DFT results

Formula; Symmetry; Case; Theory; Remark; Result
C2H6Cl5SeTa; Cmc21; +2% biaxial strain in the (001) plane; rVV10; -; "direction-averaged hole mass mh (harmonic mean) 4.090 m_0; total energy per atom referenced to zero strain 0.819 meV per atom; mean biaxial stress (tension positive) 0.368 GPa"
C7H5NO5; P-1, #2; +1.5% equibiaxial strain in (001), other strain components zero; rVV10; doubtful; direction-averaged hole mass mh (harmonic mean) 3.738 m_0
YScIn2N4; R3m; +3% biaxial strain in the (0001) plane; r2SCAN; -; "direction-averaged hole mass mh (harmonic mean) 0.675 m_0; total energy per atom referenced to zero strain 27.43 meV per atom; mean biaxial stress (tension positive) 11.14 GPa"
WGeO4; Pnna, #52; +2% equibiaxial strain in (001), other strain components zero; r2SCAN; doubtful; direction-averaged hole mass mh (harmonic mean) 2.903 m_0